DFT results

Ga5P3As2 (R3m), -1.5% biaxial strain in the (0001) plane
functional: PET-MAD-S 1.6 (machine-learned potential)
strain energy Es: 5.245 meV/atom
average in-plane stress (tensile positive): -2.687 GPa